Calculations on scission of the Si–N bond in a corner SiF-NH moiety of the Si4(NH)6 cage, a molecular model of silicon nitride with H substituents at the remaining corners, by aqueous OH⁻ (3 additional explicit water molecules, 1 M etchant, associative mechanism) with r2SCAN-D4/SMD//B3LYP-D4 (remark: this method missed its lab check) yield a free energy of the pre-reaction complex with respect to the isolated reactants at 25 °C of 26.2 kJ/mol, a free energy of the Si–O bond-forming transition state TS1 relative to the isolated reactants at 25 °C of 48.1 kJ/mol, a ΔG for forming the first intermediate, an adduct, from the separate reactants at 25 °C of -14.2 kJ/mol, a Gibbs free energy of the second transition state (H transfer) relative to the separated reactants at 25 °C of -6.1 kJ/mol, a Gibbs free energy change from the separated reactants to the second intermediate, an adduct, at 25 °C of -11.7 kJ/mol and a free energy of the third transition state (Si-N bond breaking) with respect to the isolated reactants at 25 °C of -9.6 kJ/mol.

With ωB97M-V/C-PCM//B3LYP-D4, we obtain for the rupture of the Si–N linkage of Si(NHSiH3)F2–NHSiH3 (a molecular model of silicon nitride) by HF and H3O⁺ acting together in water (explicit solvation by 3 extra waters, 1 molar etchant in preassociated form, associative channel) (remark: this method missed its lab check) a free energy of the pre-reaction complex with respect to the isolated reactants at 25 °C of 38.5 kJ/mol, a ΔG for forming the first intermediate, an adduct, from the separate reactants at 25 °C of 57.1 kJ/mol, a Gibbs free energy change from the separated reactants to the second intermediate, an adduct, at 25 °C of -6.8 kJ/mol, a Gibbs free energy of TS3 (H transfer) relative to the separated reactants at 25 °C of 9.4 kJ/mol, a relative free energy ΔG of the adduct INT3 at 25 °C with the separated reactants as reference of -19.8 kJ/mol and a ΔG_IM4 relative to the sum of the isolated reactants (adduct, T = 25 °C) of -74.7 kJ/mol.

With ωB97M-V/C-PCM//B3LYP-D4, we obtain for the aqueous cleavage of the Si-H bond of SiH(SiH3)2-H (a cluster model of silicon) by acid hydrolysis with H3O⁺ (3 further explicit waters, etchant at 1 mol/L, direct path with no adduct) (remark: this method missed its lab check; probably too high, as the hydronium must stay beside the bond) a free energy of the pre-reaction complex with respect to the isolated reactants at 25 °C of 40.4 kJ/mol, a ΔG‡ vs. separated reactants (Si–O formation, Si–H cleavage, 2 H transfers, 25 °C) of 138.7 kJ/mol and a Gibbs free energy of the product complex relative to the separated reactants at 25 °C of 1.5 kJ/mol.

With ωB97M-V/C-PCM//B3LYP-D4, we obtain for aqueous Si-O scission with H2PO4⁻ as the etching species (SiF3-OSiH3 cluster for SiO2) (3 additional explicit water molecules, 1 M etchant, associative mechanism) (remark: this method missed its lab check) a free energy of the pre-reaction complex with respect to the isolated reactants at 25 °C of 27.4 kJ/mol, a ΔG for forming the first intermediate, an adduct, from the separate reactants at 25 °C of -25.4 kJ/mol, a free energy of the second transition state (formation of the Si–O bond) relative to the isolated reactants at 25 °C of -5.2 kJ/mol, a Gibbs free energy change from the separated reactants to the second intermediate, an adduct, at 25 °C of -23.9 kJ/mol, a free energy at 25 °C of the third activated complex (2 hydrogen transfers) with the separated reactants taken as zero of 3.0 kJ/mol and a relative free energy ΔG of the adduct INT3 at 25 °C with the separated reactants as reference of -9.5 kJ/mol.

With ωB97M-V/SMD//B3LYP-D4, we obtain for the aqueous oxidation of the Si-Si bond of SiH-Si at a corner of a ten-atom cage cut from silicon and capped with H, as on a (111) face (a cluster model of silicon) by HO2⁻ (3 further explicit waters, etchant at 1 mol/L, multistep oxidation) (remark: this method missed its lab check) a free energy of the pre-reaction complex with respect to the isolated reactants at 25 °C of 25.7 kJ/mol, a free energy of the Si–O bond-forming transition state TS1 relative to the isolated reactants at 25 °C of 34.3 kJ/mol, a Gibbs free energy of the intermediate (bond intact) relative to the separated reactants at 25 °C of 13.0 kJ/mol, a TS2 free energy at 25 °C referenced to infinitely separated reactants (Si-O bond making, Si-Si and O-O bond breaking) of 45.3 kJ/mol and a Gibbs free energy of the product complex relative to the separated reactants at 25 °C of -459.8 kJ/mol.

With r2SCAN-D4/SMD//B3LYP-D4, we obtain for hydrolysis of the Ga–Sb bond in the GaSb cluster model Ga(OH)2(H2O)-SbH2 by H2O in aqueous solution (hydrolyzed in pure water, 3 more waters included explicitly) (remark: this method missed its lab check; includes the metal's uptake of water; the metal may hold too few waters) a free energy of the pre-reaction complex with respect to the isolated reactants at 25 °C of -14.5 kJ/mol, a ΔG‡ of the first step (H transfer) measured from the separated reactants at 25 °C of 79.2 kJ/mol, a G_INT − ΣG(isolated reactants) at 25 °C for the intact-bond intermediate with nothing new on the metal apart from water of 48.0 kJ/mol, a Gibbs energy of the second transition state relative to the separated reactants (Ga-O forms and Ga-Sb breaks, 25 °C) of 58.8 kJ/mol and a Gibbs free energy of the product complex relative to the separated reactants at 25 °C of 2.4 kJ/mol.

Calculations on the aqueous cleavage of the Si-O bond of Si(OSiH3)2F-OSiH3 (a cluster model of SiO2) by water (helped by NH3) (3 further explicit waters, etchant at 1 mol/L, associative path) with ωB97M-V/SMD//B3LYP-D4 (remark: this method missed its lab check) yield a free energy of the pre-reaction complex with respect to the isolated reactants at 25 °C of 29.0 kJ/mol, a first transition-state free energy with respect to infinitely separated reactants (silicon–oxygen bond formation and hydrogen transfer, 25 °C) of 54.2 kJ/mol, a ΔG for forming the first intermediate, an adduct, from the separate reactants at 25 °C of 8.8 kJ/mol, a Gibbs free energy change from the separated reactants to the second intermediate, an adduct, at 25 °C of 55.5 kJ/mol, a relative free energy ΔG of the adduct INT3 at 25 °C with the separated reactants as reference of 54.8 kJ/mol and a Gibbs free energy of the product complex relative to the separated reactants at 25 °C of 15.1 kJ/mol.

With PBE0-D3(BJ)/SMD//B3LYP-D4, we obtain for aqueous-phase Si–H hydrolysis by H2O in the Si(SiH3)F2-H cluster model of Si (associative route in pure H₂O, 3 explicit waters in addition to the reactants) (remark: this method missed its lab check) a free energy of the pre-reaction complex with respect to the isolated reactants at 25 °C of 20.1 kJ/mol, a Gibbs activation energy ΔG‡ of TS1 measured from the separate reactants (2 H transfers with formation of the Si-O bond, 25 °C) of 41.7 kJ/mol, a G(adduct intermediate) − G(separated reactants) at 25 °C of 22.0 kJ/mol, a G(TS2) − G(separated reactants) for the Si–H bond-breaking and H-transfer step at 25 °C of 53.8 kJ/mol and a Gibbs free energy of the product complex relative to the separated reactants at 25 °C of -75.9 kJ/mol.

With r2SCAN-D4/SMD//B3LYP-D4, we obtain for the aqueous cleavage of the Si-Si bond of SiH(OSiH3)(SiH3)-SiH3 (a cluster model of silicon's native oxide) by HF2⁻ (3 further explicit waters, etchant at 1 mol/L, associative path) (remark: this method missed its lab check) a free energy of the pre-reaction complex with respect to the isolated reactants at 25 °C of 32.8 kJ/mol, a ΔG for forming the first intermediate, an adduct, from the separate reactants at 25 °C of 36.1 kJ/mol, a Gibbs free energy ΔG at 25 °C of the second transition state, in which the Si–Si bond breaks, referenced to infinitely separated reactants of 69.3 kJ/mol, a ΔG of the second intermediate vs. separated reactants (bond broken, new group bound to the center, 25 °C) of 65.5 kJ/mol, a free energy at 25 °C of the third activated complex (2 hydrogen transfers) with the separated reactants taken as zero of 65.8 kJ/mol and a Gibbs free energy of the product complex relative to the separated reactants at 25 °C of -88.4 kJ/mol.

With ωB97M-V/C-PCM//B3LYP-D4, we obtain for F⁻ attack on a Si(GeH3)(OH)2-GeH3 cluster representing SiGe with Si–Ge bond rupture in aqueous medium (3 additional explicit water molecules, 1 M etchant, associative mechanism) (remark: this method missed its lab check) a free energy of the pre-reaction complex with respect to the isolated reactants at 25 °C of 11.1 kJ/mol, a free energy of the Si–F bond-forming transition state TS1 relative to the isolated reactants at 25 °C of 36.4 kJ/mol, a ΔG for forming the first intermediate, an adduct, from the separate reactants at 25 °C of 13.3 kJ/mol, a ΔG of TS2 vs. separated reactants (Si–Ge cleavage, 25 °C) of 17.2 kJ/mol, a ΔG of the second intermediate vs. separated reactants (bond broken, new group bound to the center, 25 °C) of -5.3 kJ/mol and a Gibbs free energy of TS3 (H transfer) relative to the separated reactants at 25 °C of 3.3 kJ/mol.

Calculations on N(CH3)4⁺-assisted Si–O cleavage by aqueous OH⁻ in the Si(OSiH3)2(OH)-OSiH3 model of SiO2 (explicit solvation by 3 extra waters, 1 molar etchant in preassociated form, associative channel) with ωB97M-V/SMD//B3LYP-D4 (remark: this method missed its lab check) yield a free energy of the pre-reaction complex with respect to the isolated reactants at 25 °C of -26.7 kJ/mol, a first transition-state free energy with respect to infinitely separated reactants (silicon–oxygen bond formation and hydrogen transfer, 25 °C) of 37.3 kJ/mol, a G(adduct intermediate) − G(separated reactants) at 25 °C of -9.9 kJ/mol, a ΔG of TS2 vs. separated reactants (Si–O cleavage, 25 °C) of 14.2 kJ/mol and a Gibbs free energy of the product complex relative to the separated reactants at 25 °C of -15.6 kJ/mol.

With r2SCAN-D4/SMD//B3LYP-D4, we obtain for aqueous-phase scission of the germanium–tellurium bond in GeH2(OH)-TeGeH3 (a molecular model for GeTe) by HCl (microsolvated by 3 additional H2O, c(preassociated etchant) = 1 mol/L, direct path without an adduct) (remark: this method missed its lab check) a free energy of the pre-reaction complex with respect to the isolated reactants at 25 °C of 13.8 kJ/mol, a Gibbs free energy of the transition state (Ge–Cl formation, Ge–Te cleavage) relative to the separated reactants at 25 °C of 56.8 kJ/mol and a Gibbs free energy of the product complex relative to the separated reactants at 25 °C of 42.6 kJ/mol.